Calculations on Li5Ca5Rh6B2 (P-6m2) with the learned potential PET-MAD, at its own relaxed structure and not DFT's yield a volume V after geometry optimisation with a machine-learned force field of 18.72 A^3/atom, an E_f (MLIP energies, MLIP-relaxed geometries) of -0.361 eV per atom and a formation energy with respect to competing phases, with relaxations and energies from the same ML interatomic potential of 23 meV atom⁻¹.
With r²SCAN, we obtain for Hf8Pd11 (P4mm) a total magnetic moment per atom of 0.00 μB/atom.
With r²SCAN+rVV10, we obtain for zinc-blende AlP (F-43m) a total magnetic moment per atom of 0.00 μB/atom.
Calculations on Sr4MnRuO8 (Cmmm) with r²SCAN+U yield a formation energy from the elements of -2.60 eV per atom.
Calculations on WO3 (P212121) with r²SCAN+D4 yield a calculated band gap of 2.51 eV. In experiments on WO3 (phase not stated), the band gap is 2.6 eV (direct).
Calculations on YFe2Ge2 (I4/mmm) (spin-unpolarized) with r²SCAN yield an atomic volume of 15.8 A^3/atom.
Calculations on Rb2Be2O3 (Pnma) with r²SCAN+rVV10 yield an atomic volume of 15.3 A^3/atom.
Calculations on CaAcV2O6 (Pmc21) with r²SCAN yield an atomic volume of 11.7 A^3/atom.
Calculations on SrLuScO4 (Cmc21) with HSE yield a calculated lowest direct bandgap of 4.67 eV.
Calculations on Cu3O4 (P21/c) with r²SCAN+rVV10 yield an atomic volume of 9.9 A^3/atom.
Calculations on Au7B (R-3) (spin-unpolarized) with r²SCAN yield a compression modulus of 144 GPa.
With HSE, we obtain for Ba2YPaO6 (Fm-3m) a calculated lowest direct bandgap of 5.60 eV and a theoretical density of 6.78 g/cm³.
Calculations on TiCrCo2 (Fm-3m) with GGA-PBE yield a site magnetic moment (max.) of 2.10 μ_B, a magnetization of 0.95 T, an abs((N_↑ − N_↓)/(N_↑ + N_↓)) at E_F of 75 % and a ferromagnetic stabilization energy relative to the lowest competing magnetic order of 69 meV per magnetic atom.
With r²SCAN+U, we obtain for Mn2InSbO6 (R3) a formation energy from the elements of -1.91 eV per atom.
With HSE, we obtain for Ag2BrCl (R-3m) a formation energy from the elements of -0.54 eV per atom.
Calculations on Sc6WO12 (R-3) with HSE yield a calculated band gap of 4.68 eV.
Calculations on Fe4O4(P2O7) (C2) with GGA-PBE yield a calculated lowest direct bandgap of 0.25 eV.
Calculations on Ti5As6 (P-31c) with r²SCAN yield a formation energy from the elements of -0.92 eV per atom.
With r²SCAN+U, we obtain for NaMnWBr6 (P312) a total magnetic moment per atom of 0.22 μB/atom.
With r²SCAN+rVV10, we obtain for Cs5Pb3F15 (P63mc) a calculated band gap of 2.02 eV.
Calculations on AgRuO3 (R-3) with r²SCAN yield an atomic volume of 12.7 A^3/atom.
With r²SCAN, we obtain for HfNi4Si2 (P42/mnm) a total magnetic moment per atom of 0.00 μB/atom.
With r²SCAN, we obtain for Ni4ZnGa (Amm2) a theoretical density of 9.09 g/cm³, an E_hull (compound itself excluded from the hull) of 43 meV atom⁻¹, a cohesive energy of 4.05 eV per atom and a DOS at the Fermi level of 0.65 per eV per atom.
Calculations on Li2Mg3(CN2)3(N3)2 (C2/m) with r²SCAN+rVV10 yield a total magnetic moment per atom of 0.00 μB/atom.